Calculations on rhombohedral double perovskite lanthanum nickel manganite with HSE06 hybrid DFT yield a coupling between nearest neighbours by HSE06 (positive if antiferromagnetic) of -12.4 meV.